DFT results

## LaPdGa$_3$ (space group I4mm)
hybrid DFT (HSE06) results
calculated bandgap: 0.00 eV

## TiAlTa2C4 (space group P2/m)
rVV10 results
average volume per atom: 10.8 Å³/atom

## TiCuAl$_2$ (space group P4/mmm)
hybrid DFT (HSE06) results
average volume per atom: 14.6 Å³/atom

## MgZnO$_2$ (space group P4/mmm), uniaxial strain ∥ [110]: -1.5%
DFT-PBEsol results
remark: without LO-TO splitting
highest optical phonon frequency at Γ: 491 cm⁻¹

## SrNi$_2$Ge$_2$ (space group I4/mmm)
SG4 results
density of states within about 0.2 eV of the Fermi energy: 0.643 states/eV per atom

## Li$_3$BrICl (space group Cc), (100) biaxial strain, ε$_∥$ = +1.5%, ε$_⊥$ = 0
r2SCANh results
calculated bandgap: 5.59 eV

## Cd$_2$Sb$_2$O$_7$ (cadmium pyroantimonate) (space group Fd-3m)
DFT-PBEsol results
calculated bandgap: 0.62 eV

## CeFeGe3 (space group I4mm), +1% uniaxial strain along [001]
DFT (LDA) results
remark: doubtful: the average over energy may be far from the value at the Fermi level itself, and can even change the other way
density of states within about 0.2 eV of the Fermi energy: 1.227 states/eV per atom